DFT results

When Zn2SbBr [P3m1] is calculated with DFT (PBEsol) (remark: doubtful), the avg. Fermi velocity vF is 3.784 10⁵ m/s.